DFT results

HSE06 predicts that SrMgP2O7 (P21/c) has a net spin moment of 0.00 μ_B/atom. r²SCAN, with faces that a learned potential relaxed and DFT didn't gives cubic Dy2 O7 Zr2 (Fd-3m) an E_f (5 nm NP, from slabs relaxed by MLIP, not DFT) of -3.661 eV per atom. r²SCAN+rVV10 gives monoclinic Ge4 Se6 Si1 (Cc) an E_f of -0.18 eV per atom. r²SCAN+rVV10 predicts that Ca2GeO4 (Fd-3m) has a calculated density of 4.02 g/cm3, an energy relative to the most stable decomposition products of 136 meV per atom and a cohesive energy of the solid of 5.55 eV per atom. As measured, Ca2GeO4 (α) has a density of 3.62 g/cm³. r²SCAN+rVV10 predicts that cubic La3 O1 Sb1 (Pm-3m) has a net spin moment of 0.00 μ_B/atom. r2SCAN gives monoclinic Ge2 Hf2 Ni1 (C2/m) a bulk modulus B_0 of 161 GPa. r2SCAN gives the (100) surface of HoRh3As2 (C2/m) a surface energy σ of 1.43 J/m². r2SCAN gives monoclinic C2 Cr3 Mo2 (C2/m) (remark: the magnetic order is undecided) a largest atomic magnetic moment of 0.72 μB, a magnetization of 0.12 T, an absolute spin polarisation at the Fermi level of 14 % and a min(E_non-FM) − E_FM of 1 meV per magnetic atom. the study of adsorption in the RPA (on RPBE's orbitals and structures) predicts that the (101) surface of orthorhombic Ga1 Ir1 Mg1 (I2_12_12_1) has a RPA energy of atop CO relative to its most stable non-atop site of 0.38 eV. r2SCAN gives rhombohedral Cd1 Cu2 S8 Sn3 (R-3m) a net spin moment of 0.00 μ_B/atom. r2SCAN gives hexagonal Cd1 Pt1 Sc1 (P-62m) a calculated bandgap energy of 0.00 eV. r2SCAN gives defect chalcopyrite ZnGa2Te4 an atomic volume of 30.8 Å3/atom.